Simulation summary

At the r²SCAN+rVV10 level, hexagonal LaZn5(0001) on a monoclinic Te2O5(001) substrate (remark: this method failed a lab check: work of separation) shows a work of separation of 3.14 J/m². According to r²SCAN+rVV10, P63/mmc Ru2B3(10-10) on P63mc AlN(10-10) (remark: this method failed a lab check: work of separation) has a work of separation of 3.02 J/m². At the r²SCAN+rVV10 with HSE06 band edges level, cubic CrN(100) grown on cubic GaAs(110) shows a valence offset (film less substrate) of -0.361 eV and a conduction offset (film less substrate) of -0.0484 eV. At the r²SCAN+rVV10 level, body-centered cubic W(110) on a MgAgAs-type HoAuSn(110) substrate (remark: this method failed a lab check: work of separation) shows a work of separation of 3.15 J/m². At the r²SCAN+rVV10 level, Co2Si-type Ni2Ge(001) on a cubic BP(110) substrate shows a shortest distance across of 2.01 Å and an interface dipole of -0.685 eV. According to r²SCAN+rVV10 with HSE06 band edges, cubic ZnSe(110) grown on cubic SrTiO3(110) has a valence offset (film less substrate) of 2.57 eV and a conduction offset (film less substrate) of 1.58 eV. At the r²SCAN+rVV10 level, tetragonal Ti5Te4(100) on a trigonal Co2AlSi2(0001) substrate shows a work of separation of 0.714 J/m², a shortest distance across of 2.43 Å and a contact potential of -1.21 eV. According to a dielectric-dependent hybrid + spin-orbit coupling, the junction between β-Ga2O3 and β-(Al0.125Ga0.875)2O3, (001) orientation, at the in-plane lattice constant of β-AlIn0.25Ga0.75O3 (remark: this method failed a lab check: barrier for holes) has a hole barrier from the first layer into the second of 0.0138 eV. According to r²SCAN+rVV10 with HSE06 band edges, monoclinic MgGeO3(11-1) grown on orthorhombic Rb2S3(110) has a valence offset (film less substrate) of -1.57 eV and a conduction offset (film less substrate) of 0.617 eV. According to r²SCAN with HSE06 band edges, HfNb on amorphous SiO2 (remark: a learned potential made the glass; doubtful) has a hole barrier of 5.49 eV. At the r²SCAN with HSE06 band edges level, ReTi on an a-ZrO2 substrate (remark: a learned potential made the glass; doubtful) shows a hole barrier of 4.07 eV. According to r²SCAN+rVV10 with HSE06 band edges, cubic InP(110) grown on cubic LaAlO3(110) has a valence offset (film less substrate) of 2.60 eV and a conduction offset (film less substrate) of -0.888 eV. At the r²SCAN+rVV10 level, Pnma SrCO3(101) on Fm-3m SrTe(100) shows a work of separation of 0.468 J/m², a shortest distance across of 2.49 Å and an interface dipole of -1.09 eV. According to r²SCAN+rVV10, triclinic HfZrO4(001) [baddeleyite (001)] on a cubic Si(110) substrate has a work of separation of 1.97 J/m², a shortest distance across of 1.65 Å and an interface dipole of -0.621 eV. According to a dielectric-dependent hybrid + spin-orbit coupling, Ca0.5Pb0.5Zr0.5Sn0.5O3/SrHfO3 on SrHfO3(001) has a hole barrier from the first layer into the second of 1.25 eV, a computed first layer's gap of 4.44 eV and a computed second layer's gap of 6.44 eV. At the r²SCAN+rVV10 level, hexagonal WN(10-12) on a hexagonal GdInO3(10-10) substrate shows a shortest distance across of 1.84 Å and an interface dipole of 1.50 eV.